{"compound": "cubic molybdenum", "space_group": "Im-3m", "system": "lanthanum on a molybdenum site at a coherent twin boundary (CTB) on (112)", "method": "r²SCAN", "Bader charge of La at the site nearest the fault plane [e]": 0.52, "d_min(La–X) at the site nearest the fault plane, X = any neighboring atom [Å]": 2.82, "Bader charge of La far from the fault [e]": 0.42, "La nearest-neighbour distance far from the fault plane [Å]": 2.778, "relaxation volume Ω_rel in the bulk-like region distant from the fault [Å3]": 8.8}
{"compound": "non-crystalline SiO2 with 4.1 surface OH groups per square nanometer", "system": "HfCl4 adsorbed on a full inhibitor layer of butyl(dimethylamino)dimethylsilane (bound by SiMe2(nBu)(NMe2) + H* → SiC6H15* + C2H7N; 2.1 per nm²), 1.45 nm² of surface per supercell", "method": "rev-vdW-DF2//r²SCAN+rVV10", "remark": "not checked against measurements; one patch of a glass that a learned potential made; the slab has a lower form", "molecular adsorption energy (negative if bound) [eV]": -0.63}
{"compound": "free-standing ZrO2 slab (parent phase: monoclinic P21/c, orientation: (-111), cation layers: 6)", "system": "H2O coverage of 2 per 44 Å² on each side", "method": "r²SCAN on r²SCAN+rVV10 geometries", "remark": "the same calculation in r2SCAN+rVV10 missed its lab check", "surface energy (mean of both faces, relative to the crystal and free H2O at 0 K) [J/m2]": 0.2, "average adsorption energy E_ads per H2O molecule, referenced to the clean slab (negative if favourable) [eV]": -1.296}
{"compound": "gas-phase dissociation 4-CF3C6H4NH2 → C7H6F2N (SMILES Nc1ccc([C](F)F)cc1) + F", "system": "parent molecule: 4-(trifluoromethyl)aniline", "method": "B2GP-PLYP-D3(BJ)//ωB97X-D3(BJ)", "remark": "not checked against measurements; spin-contaminated", "D_0 [eV]": 5.13}
{"compound": "cubic Al2Y intermetallic", "space_group": "Fd-3m", "system": "randomly located yttrium vacancy defects (V_Y), Y-site fraction 18%, overall site fraction 5.9/100", "method": "GGA-PBEsol", "r.m.s. atomic displacement √⟨u²⟩ relative to the lattice sites [Å]": 0.09, "largest principal strain against the perfect crystal at equal volume (in any cell, uncertain by up to 2 points) [%]": 0.3}
{"compound": "amorphous InGaZnO4 of low density (5.53 g/cm³)", "system": "Zn atom (bonded to 4 O at 1.94 to 2.04 Å) (the 2nd highest in coupling of 3 such), defect-free, quenched sample 1", "method": "r²SCAN", "remark": "such values missed their lab check; a learned potential made the glass", "C_Q (e²qQ/h) of ⁶⁷Zn [MHz]": 12.7, "asymmetry parameter η of the electric field gradient tensor": 0.78}
{"compound": "Ru(CO)4 adsorbed on Ru/Si-terminated CsCl-type RuSi(110)", "method": "r²SCAN+rVV10//rev-vdW-DF2", "remark": "the same calculation in rev-vdW-DF2 missed its lab check", "energy of adsorption (negative = exothermic) [eV]": -3.69, "E_f (vs. Ru(s), CH4(g), H2O(g), H2(g)) [eV]": 6.54}
{"compound": "amorphous 1:3:6 indium-gallium-zinc oxide", "system": "O atom (neighbours Zn at 1.91 Å (which has 4 O), Zn at 1.96 Å (4 O), Zn at 1.97 Å (4 O), Zn at 2.09 Å (5 O)), no defects, quench #4, broadening = 1 eV, energy calibrated to expt. ZnO peak", "method": "r²SCAN with half a core hole", "remark": "such values missed their lab check; a learned potential made the glass", "onset energy of the oxygen K-edge NEXAFS spectrum at the 0.25 Mb level [eV]": 532.03, "intensity-weighted mean energy of the O K-edge absorption (528–548 eV) [eV]": 538.79, "O K-edge XANES peak energy (peak 1 of 2) [eV]": 536.3, "O K-edge NEXAFS peak energy (2nd peak out of 2) [eV]": 541.2}
{"compound": "otherwise clean Si0.5Ge0.5(001)-2×1, strained to the lattice of Si (−2.0%)", "system": "reaction SiH3* → SiH2* + H* (decomposition of an adsorbed fragment; the group's H moves to a surface Si atom that is three or more bonds from its site, and its Si atom bonds to a surface Ge atom that is two bonds from its site) at the two atoms of one dimer (Si-SiH3 and Si-H), 2.36 nm² cell", "method": "transition-state theory on r²SCAN+rVV10", "remark": "this method missed its lab check on barriers; a spin crossing wasn't calculated; a state with two lone dangling bonds may have a lower, spin-polarized form; a structure isn't fully relaxed; one random arrangement of the alloy; the reference surface relaxed to a lower form", "log10 of k in 1/s for the activated step at a temperature of 400 °C": 5.6, "log10 of k in 1/s for the activated step at a temperature of 600 °C": 7.2, "log10 of k in 1/s for the activated step at a temperature of 800 °C": 8.2, "log10 of k in 1/s for the activated step at a temperature of 1000 °C": 8.9}
{"compound": "Hf0.5Zr0.5O2 (polar orthorhombic Pca2₁) doped with Ca on 3.12% of the cation sublattice and charge-balanced by vacancies on 1.56% of O sites", "system": "(001) epitaxial film, -3% biaxial strain, alloy modeled by one Zr16Hf15CaO63 SQS, polarization reversal of 32 formula units along the lowest path found without constraints", "method": "GGA-PBEsol", "remark": "not checked against measurements; the path passes a structure below both polar states", "polarization reversal barrier [meV per formula unit]": 23.5}
{"compound": "substitutional Co on the W site next to Se vacancy in freestanding 2H-WSe2 monolayer", "method": "r²SCAN+rVV10", "thermodynamically stable charge state with the Fermi level at mid-gap [e]": 0.00}
{"compound": "amorphous Ga-Zn-O with Ga:Zn = 1:1", "system": "Ga atom (neighbours O at 1.83, 1.85 and 1.87 Å; nearest metal Zn at 2.88 Å; 1.8 Å from the defect) with the most spin in its sphere at an O vacancy (charge +1; the missing O was bonded to 1 Ga and 2 Zn; nearest metals Ga at 1.8 Å, Zn at 2.1 Å, Zn at 2.2 Å, Ga at 2.9 Å and Ga at 3.3 Å)", "method": "LAK on r²SCAN geometries", "remark": "not checked against measurements; a learned potential made the glass; the isotropic part lacks core polarization; this form is never the stable one in HSE06", "isotropic average Tr(A)/3 of the ⁶⁹Ga hyperfine tensor [MHz]": 1090, "⁶⁹Ga hyperfine tensor principal component with the smallest absolute value [MHz]": 1044, "intermediate-magnitude principal component of the gallium-69 hyperfine interaction [MHz]": 1050, "⁶⁹Ga hyperfine coupling Azz (largest-magnitude principal value) [MHz]": 1175}
{"compound": "splitting of chemisorbed C2H4 into adsorbed CH2CH and a hydrogen adatom on Si-terminated MoSi2(112) with the tetragonal structure", "method": "r²SCAN+rVV10//rev-vdW-DF2", "remark": "the same calculation in rev-vdW-DF2 missed its lab check; the surface itself rearranges", "activation energy (Ea) relative to the adsorbed reactant state [eV]": 1.27, "apparent activation barrier, referenced to the gas-phase reactant [eV]": -0.24}
{"compound": "reaction Ru(cymene)(tmm)(g) + 7/2 chd(g) → Ru(s) + 35/6 C6H6(g) + 13/2 H2(g)", "system": "chd: 1,3-cyclohexadiene, cymene: p-cymene, tmm: trimethylenemethane", "method": "CCSD(T) with measured sublimation enthalpies", "heat of reaction at 298 K (ΔH) [eV]": -0.28}
{"compound": "CaF2-type nickel disilicide", "system": "Ru_Ni center", "method": "GGA-PBEsol", "remark": "not checked against measurements", "relaxation volume [Å3]": 3.1, "biaxial strain coefficient of the formation energy, (001) plane, tensile strain positive [meV/%]": -18, "strain derivative of the defect formation energy under uniaxial tension along [100] [meV/%]": -5}
{"compound": "the gas-phase dissociative ionization e⁻ + MoCl4(NMe2) → MoCl3(NMe2) + Cl⁺ + 2 e⁻", "method": "ωB97M-V//ωB97X-D3(BJ)", "remark": "not checked against measurements", "thermodynamic threshold energy at 0 K [eV]": 15.16}
{"compound": "1T-HfS2", "space_group": "P-3m1", "system": "P on S's site", "method": "r²SCAN+rVV10 with HSE06 band edges", "remark": "this method missed its lab check on levels", "zero-phonon transition energy for electron capture by the q = 0 defect [eV]": 1.27}
{"compound": "antiparallel-stacked ZrSe2 bilayer (interlayer sliding, AbC AcB → AbC BaC)", "system": "εxx = εyy = -4%, atomic planes listed from the bottom, A/B/C for anions and a/b/c for cations", "method": "optB86b-vdW", "remark": "not checked against measurements; rough, as the gap is nearly or fully closed; sensitive to the choice of valence shells", "interlayer adhesion energy [meV Å⁻²]": 23.71, "sliding energy barrier [meV per unit cell]": 11.98, "area-normalised energy barrier to interlayer sliding [meV Å⁻²]": 1.060, "τ_max for interlayer sliding [MPa]": 254}
{"compound": "pristine Pt(111)", "system": "ordered monolayer of the thiol C4H10S (R-SH → RS* + ½ H2, R = butyl), coverage 4.28 molecules nm⁻², 2 per surface cell", "method": "optB88-vdW on rev-vdW-DF2 geometries", "remark": "not checked against measurements", "grafting energy per molecule from the vapour onto the ungrafted surface (favourable when negative) [eV]": -1.82}
{"compound": "F-decorated Σ11 (113)[1-10] STGB of FCC Cu", "system": "sitting substitutionally on Cu positions, solute excess counted as 1.18 solute atoms per nm²", "method": "r²SCAN", "nearest-neighbour F–Cu spacing (minimum) [Å]": 2.09, "fluorine solute charge by Bader partitioning [e]": -0.76, "solute-induced expansion normal to the boundary (relative to the clean boundary) [Å]": -0.01}
{"compound": "gaseous AlMe2F", "system": "name: fluorodimethylaluminium", "method": "ωB97M-V without VV10//ωB97X-D3(BJ)", "remark": "not checked against measurements", "static isotropic electronic polarizability α_iso [Å3]": 7.52}
{"compound": "amorphous Al2O3 with 7.2 OH nm⁻² after the reaction O-H* + WF6 → O-WF5* + HF", "system": "reaction WF5* + H2 → WHF4* + HF, 1.11 nm² of surface per supercell", "method": "optB88-vdW//r²SCAN+rVV10", "remark": "not checked against measurements; one patch of a glass that a learned potential made; the precursor's own reaction is doubtful; the slab has a lower form", "transition-state energy relative to the adsorbed state [eV]": 1.79, "ΔETS (vs. separated reactants) [eV]": 1.63, "adsorbed-product state energy with respect to the isolated reactants [eV]": 0.79, "reaction energy between isolated reactants and isolated products [eV]": 1.63, "reaction energy for desorption of the gaseous product [eV]": 0.83}
{"compound": "tetragonal tungsten disilicide", "space_group": "I4/mmm", "system": "Ni_i center", "method": "r²SCAN", "partial charge on nickel from Bader analysis [e]": -2.36, "magnetic moment on the Ni atom [μ_B]": 0.0, "relaxation volume [Å3]": 15.5, "nearest Ni–Si separation [Å]": 2.05, "nearest Ni–W separation [Å]": 2.59}
{"compound": "cubic PdAl intermetallic", "space_group": "P213", "system": "Al_i center", "method": "r²SCAN + transition-state theory with r²SCAN vibrations", "remark": "this method missed its lab check on diffusion in compounds; its lowest form is Al on Pd's site plus Pd interstitial; the barrier is too low for transition-state theory", "base-10 logarithm of the defect diffusivity in cm²/s at 300 °C": -4.6}
{"compound": "H2* → 2 H* on PF3-precovered Rh(111) (3.0 PF3/nm²)", "system": "slab area 1.01 × 10⁻¹⁴ cm² per cell", "method": "harmonic transition-state theory on RPBE//rev-vdW-DF2", "lg(k_rev/s⁻¹) at 300 °C, site-normalised, unit coverages": 9.8, "common logarithm of the reaction probability per surface collision from the gas phase at 300 °C, layer blocking not included": -0.1}
{"compound": "Si(Zr) substitutional point defect at the 180° domain wall with (010) wall plane in FE orthorhombic Pca2_1 ZrO2", "system": "tetragonal mode preserved across the wall, polar layers in registry, charge state 0, defect at (0, 0, 0) in the nonpolar parent cell, one defect per 54 Å² of wall, wall motion with O remaining inside its cation tetrahedron", "method": "LDA on r²SCAN+rVV10 geometries", "remark": "not checked against measurements; the defect partly reverses its neighbours; the wall slides freely from some places", "highest overall energy barrier for domain-wall motion past the defect in the easier direction [eV]": 1.020, "overall energy barrier for the domain wall to pass the defect, harder direction [eV]": 1.020}
{"compound": "near-interface Si dangling-bond defect backed by one N and two C at nitrided SiO2 on 4H-SiC(11-20)", "system": "0.6 Å into the 4H-SiC from interface 2, total charge 0, reaction: Si-H → bare Si + H on a nearby anion", "method": "r²SCAN + harmonic transition-state theory", "remark": "one path at one site in one model; only H's modes are counted; no tunnelling; the same calculation in HSE06 missed its lab check", "forward-rate isotope ratio, H over D, at T = 125 °C": 2.0, "forward-rate isotope ratio, H over D, at T = 400 °C": 1.7, "reverse H/D kinetic isotope effect at 125 °C": 4.1, "reverse H/D kinetic isotope effect at 400 °C": 2.4}
{"compound": "rock-salt MgO with 2 Be for Mg in 16 formula units", "system": "one quasi-random cell, (111) film at 0% biaxial strain, space group Cm, pseudocubic axes a ≤ b ≤ c", "method": "r²SCAN+rVV10", "remark": "not checked against measurements; includes local shifts around the defects", "polar displacement parallel to a averaged over magnesium sites [Å]": 0.026, "average polar shift of Mg in the b direction [Å]": 0.026, "average c-axis polar displacement of magnesium atoms [Å]": 0.011, "ionic polarization P_ion (nominal charges) [μC/cm2]": 19.7}
{"compound": "the gas-phase reaction Zn(nPr)2 → ZnH(nPr) + propene", "method": "ωB97M(2)//PBE0-D3(BJ)", "remark": "not checked against measurements", "Δ‡H at 298 K (one step) [kJ/mol]": 180.2}
{"compound": "amorphous In-Ga oxide (In:Ga = 3:1)", "system": "Ga atom (bonded to 4 O; 3.00 Å from the defect) at interstitial H (charge -1; as a hydroxyl; nearest metals In at 2.6 Å, Ga at 2.8 Å, Ga at 2.8 Å, In at 2.9 Å and Ga at 3.0 Å)", "method": "LAK on r²SCAN geometries", "remark": "such values missed their lab check; a learned potential made the glass; it may ionize in a larger cell; metals trap two of the electrons, and in HSE06 such forms are almost never as stable as charge +1", "⁷¹Ga quadrupolar coupling constant C_Q [MHz]": 22.7}
{"compound": "amorphous ZrSiO4", "system": "reaction Si-O + H2O → Si-OH + H-O of one molecule with one Si-O bond, at one 1.64 Å bond picked for a low transition state, with the attacked Si bonded to 4 O, and the leaving O to 1 Si and 2 Zr at angles of 100° and 137° to the bond", "method": "r²SCAN on r²SCAN+rVV10 geometries", "remark": "not checked against measurements; a learned potential made the glass; other bonds change too; the search is unsure in glasses with a metal", "reactant complex energy with respect to the isolated molecule and the empty glass [eV]": -0.95}
{"compound": "Li substituting for Ti in amorphous Ti42C17N41", "system": "averaged over the different sites", "method": "PBEsol on r²SCAN geometries", "remark": "not checked against measurements; a learned potential made the glass", "substitutional defect formation energy (bulk Li and bulk Ti reservoirs) [eV]": 2.46}